Calculated properties

With PBE, we obtain for In2SiGeO7 in Imma, no. 74 (remark: doubtful: the cell and its end members may not have kept one structure) an energy of mixing ΔE_mix (reference states: In2Ge2O7 and In2Si2O7, both in space group Fd-3m) of -2.360 meV atom⁻¹.